DFT results

[rev-vdW-DF2] Al(111) (clean surface), ordered monolayer of the alcohol C8H18O (R-OH → RO* + ½ H2, R = octyl), surface density 4.15 molecules per nm², 2 in each cell (remark: this kind of calculation missed its lab check; such changes were mostly too negative; a thicker slab binds a little more weakly): work function change upon coating = -1.50 eV
[rev-vdW-DF2] Au(111) (clean surface), ordered monolayer of the thiol C6H5F9S (R-SH → RS* + ½ H2, R = 1H,1H,2H,2H-perfluorohexyl), surface density 2.75 molecules per nm², 1 in each cell (remark: this kind of calculation missed its lab check; without the metal adatoms that real thiolates bind; such changes were mostly too negative; without the herringbone reconstruction): work function change upon coating = -0.31 eV
[rev-vdW-DF2] unfunctionalized TiN(100), ordered monolayer of the carboxylic acid C12H22O2 (R-COOH → RCOO* + ½ H2, R = undec-10-enyl), surface density 3.2 molecules per nm², 2 in each cell (remark: this kind of calculation missed its lab check; such changes were mostly too negative): work function change upon coating = 0.29 eV
[BEEF-vdW on rev-vdW-DF2 geometries] unfunctionalized RuAl(110), ordered monolayer of the thiol C11H24OS (R-SH → RS* + ½ H2, R = 11-hydroxyundecyl), surface density 5.32 molecules per nm², 2 in each cell (remark: this kind of calculation missed its lab check; r2SCAN+rVV10's magnetism here may be an artefact; such changes were mostly too negative): work function change upon coating = -0.02 eV
[rev-vdW-DF2] Ni(111) (clean surface), ordered monolayer of the sulfonic acid C12H26O3S (R-SO3H → RSO3* + ½ H2, R = dodecyl), surface density 3.21 molecules per nm², 1 in each cell (remark: this kind of calculation missed its lab check; such changes were mostly too negative): work function change upon coating = 0.05 eV
[BEEF-vdW on rev-vdW-DF2 geometries] Pt(111) (clean surface), ordered monolayer of the phosphonic acid C4H11O3P (R-PO(OH)2 → RPO3H* + ½ H2, R = butyl), surface density 4.28 molecules per nm², 2 in each cell (remark: this kind of calculation missed its lab check; such changes were mostly too negative): work function change upon coating = -1.90 eV
[optB88-vdW on rev-vdW-DF2 geometries] 4H-SiC(0001):OH, with a 1:1 ratio of OH to top-layer Si atoms, ordered monolayer of the aminosilane C16H34F3NSi (O-H* + R-SiMe2(NMe2) → O-SiMe2R* + HNMe2, R = 12,12,12-trifluorododecyl), surface density 2.04 molecules per nm², 1 in each cell (remark: this kind of calculation missed its lab check; on the hexagonally stacked one of this polytype's two terraces; such changes were mostly too negative; the uncoated slab has two close forms, which differ in work function; the reference surface relaxed to a lower form): work function change upon coating (vacuum level shift, no band bending) = 0.66 eV
[BEEF-vdW on rev-vdW-DF2 geometries] bare CoSi2(111), ending in a Si-Co-Si trilayer, ordered monolayer of the phosphonic acid C8H19O3P (R-PO(OH)2 → RPO3H* + ½ H2, R = octyl), 4.1 molecules per nm², 2 per cell (remark: this kind of calculation missed its lab check; such changes were mostly too negative; a packing that reacted further is lower, so the layer may not last; a proton has passed between the heads, so the equation gives their average form; includes a rearrangement of the surface): work function change upon coating = -2.78 eV
[optB88-vdW on rev-vdW-DF2 geometries] Nb(110) (clean surface), ordered monolayer of the phosphonic acid C18H39O3P (R-PO(OH)2 → RPO3H* + ½ H2, R = octadecyl), surface density 4.34 molecules per nm², 1 in each cell (remark: this kind of calculation missed its lab check; such changes were mostly too negative; noisy by about 0.05 eV): work function change upon coating = -2.29 eV
[r²SCAN+rVV10 on rev-vdW-DF2 geometries] pristine α-Al₂O₃(0001), ordered monolayer of the carboxylic acid C7HF5O2 (R-COOH → RCOO* + H*, R = pentafluorophenyl, H* on a surface anion), surface density 2.56 molecules per nm², 1 in each cell (remark: this kind of calculation missed its lab check; such changes were mostly too negative): work function change upon coating (vacuum level shift, no band bending) = 0.13 eV
[optB88-vdW on rev-vdW-DF2 geometries] pristine (101̄0) surface of wurtzite ZnO, ordered monolayer of the phosphonic acid C11H26NO3P (R-PO(OH)2 → RPO3H* + H*, R = 11-aminoundecyl, H* on a surface anion), surface density 2.39 molecules per nm², 2 in each cell (remark: this kind of calculation missed its lab check; such changes were mostly too negative; protons moved, so the layer isn't quite the equation's product): work function change upon coating (vacuum level shift, no band bending) = -0.09 eV
[r²SCAN+rVV10 on rev-vdW-DF2 geometries] Ir(111) (clean surface), ordered monolayer of the carboxylic acid C13H23F3O2 (R-COOH → RCOO* + ½ H2, R = 12,12,12-trifluorododecyl), surface density 4.49 molecules per nm², 2 in each cell (remark: this kind of calculation missed its lab check; such changes were mostly too negative): work function change upon coating = -0.17 eV
[optB88-vdW on rev-vdW-DF2 geometries] unfunctionalized NiAl(110), ordered monolayer of the alcohol C8H18O (R-OH → RO* + ½ H2, R = octyl), surface density 4.33 molecules per nm², 1 in each cell (remark: this kind of calculation missed its lab check; such changes were mostly too negative; noisy by about 0.05 eV): work function change upon coating = -1.90 eV
[BEEF-vdW on rev-vdW-DF2 geometries] bare GaN(10-10), ordered monolayer of the amine C8H19N (R-NH2 → RNH2*, R = octyl), 4.06 molecules per nm², 2 per cell (remark: this kind of calculation missed its lab check; such changes were mostly too negative; protons moved, so the layer isn't quite the equation's product): work function change upon coating (vacuum level shift, no band bending) = -1.50 eV
[r²SCAN+rVV10 on rev-vdW-DF2 geometries] unfunctionalized MgO(100), ordered monolayer of the amine C10H6F17N (R-NH2 → RNH2*, R = 1H,1H,2H,2H-perfluorodecyl), surface density 3.79 molecules per nm², 2 in each cell (remark: this kind of calculation missed its lab check; such changes were mostly too negative): work function change upon coating (vacuum level shift, no band bending) = -0.41 eV
[optB88-vdW on rev-vdW-DF2 geometries] Rh(111) (clean surface), ordered monolayer of the sulfonic acid C4H10O3S (R-SO3H → RSO3* + ½ H2, R = butyl), surface density 4.02 molecules per nm², 1 in each cell (remark: this kind of calculation missed its lab check; such changes were mostly too negative; noisy by about 0.05 eV): work function change upon coating = -2.67 eV
[rev-vdW-DF2] unfunctionalized RuO₂(110), ordered monolayer of the carboxylic acid C5H10O2 (R-COOH → RCOO* + H*, R = butyl, H* on a surface anion), surface density 3.4 molecules per nm², 2 in each cell (remark: this kind of calculation missed its lab check; r2SCAN+rVV10's magnetism here may be an artefact; such changes were mostly too negative; without spin, though the layer may be magnetic): work function change upon coating = -0.78 eV
[BEEF-vdW on rev-vdW-DF2 geometries] uncovered (110) surface of TiO₂ with the rutile structure, ordered monolayer of the alcohol C4H10O (R-OH → RO* + H*, R = butyl, H* on a surface anion), surface density 5.23 molecules per nm², 2 in each cell (remark: this kind of calculation missed its lab check; sensitive to the slab's thickness; such changes were mostly too negative; not every molecule is bonded to the surface; protons moved, so the layer isn't quite the equation's product): work function change upon coating (vacuum level shift, no band bending) = -1.75 eV
[BEEF-vdW on rev-vdW-DF2 geometries] bare rutile SnO2(110), ordered monolayer of the sulfonic acid C6H6O3S (R-SO3H → RSO3* + H*, R = phenyl, H* on a surface anion), 4.66 molecules per nm², 2 per cell (remark: this kind of calculation missed its lab check; sensitive to the slab's thickness; such changes were mostly too negative; not every molecule is bonded to the surface): work function change upon coating (vacuum level shift, no band bending) = -1.91 eV
[BEEF-vdW on rev-vdW-DF2 geometries] bare hexagonal La₂O₃(0001), ordered monolayer of the amine C4H11N (R-NH2 → RNH2*, R = butyl), surface density 3.74 molecules per nm², 2 in each cell (remark: this kind of calculation missed its lab check; such changes were mostly too negative): work function change upon coating (vacuum level shift, no band bending) = -1.20 eV
[BEEF-vdW on rev-vdW-DF2 geometries] bare AlN(10-10), ordered monolayer of the carboxylic acid C13H23F3O2 (R-COOH → RCOO* + H*, R = 12,12,12-trifluorododecyl, H* on a surface anion), 4.32 molecules per nm², 2 per cell (remark: this kind of calculation missed its lab check; such changes were mostly too negative): work function change upon coating (vacuum level shift, no band bending) = 0.49 eV
[optB88-vdW on rev-vdW-DF2 geometries] Co(0001) (clean surface), ordered monolayer of the alcohol C10H5F17O (R-OH → RO* + ½ H2, R = 1H,1H,2H,2H-perfluorodecyl), surface density 3.17 molecules per nm², 1 in each cell (remark: this kind of calculation missed its lab check; such changes were mostly too negative; noisy by about 0.05 eV): work function change upon coating = -0.58 eV
[optB88-vdW on rev-vdW-DF2 geometries] Cu(100) (clean surface), ordered monolayer of C6H6O (R-OH → RO* + ½ H2, R = phenyl), surface density 5.26 molecules per nm², 2 in each cell (remark: this kind of calculation missed its lab check; such changes were mostly too negative; noisy by about 0.05 eV): work function change upon coating = -0.52 eV
[rev-vdW-DF2] Ta(110) (clean surface), ordered monolayer of the thiol C7H8S (R-SH → RS* + ½ H2, R = benzyl), surface density 5.21 molecules per nm², 2 in each cell (remark: this kind of calculation missed its lab check; such changes were mostly too negative): work function change upon coating = -2.13 eV